- SnGeSi2O8 [P1], +0.5% biaxial strain in the (001) plane: DFT (PBE) lattice constant a 5.172 Å, lattice constant b 5.183 Å, lattice constant c 7.405 Å, density 3.141 g/cm³, mean distance to the nearest neighbour 1.691 Å, shortest distance from Sn to its first shell of neighbours 1.955 Å
- Ba2AlTaO6 [P4/mmm]: DFT (PBEsol) lattice constant a 4.001 Å, lattice constant c 8.014 Å, density 7.487 g/cm³, mean distance to the nearest neighbour 2.133 Å, shortest distance from Al to its first shell of neighbours 2.001 Å, longest distance from Al to its first shell of neighbours 2.032 Å